Simulation summary

DFT (LDA) predicts that a 5-layer stack of WS2 in AbA BcB CbC BcB CaC stacking (stacking sequence read from the bottom up, capital letters denote anions) (remark: not checked against measurements) has a VB edge position relative to E_vac on the upper side of -5.368 eV and a conduction band minimum relative to the top vacuum level of -4.428 eV.